Calculated properties

- FeLiP (P4/nmm): vdW-DF2 (remark: without LO-TO splitting) highest optical phonon frequency at Γ 381 cm-1
- cubic perovskite SZO, under 1.5 GPa pressure: rigid-ion Morse (force field) (remark: without LO-TO splitting) highest optical phonon frequency at Γ 889 cm-1